First-principles data

* SnPbGe3Si3 (space group Pm): r2SCAN meta-GGA (remark: without LO-TO splitting) highest-frequency Γ mode without LO–TO splitting 363 cm⁻¹
* B$_{3}$As$_{2}$Sb (space group No. 119), +2% biaxial strain in the (001) plane: WC strain energy 9.375 meV per atom, mean in-plane normal stress in the tension-positive convention 5.007 GPa